We ran r2SCAN+rVV10 on Sr2CaUO6 in P21/c, no. 14 and found that its energy of formation is -3.4 eV per atom.

We ran DFT (r2SCAN) on CeZr3O8 in I-42m, no. 121 and found that its energy of formation is -3.7 eV per atom.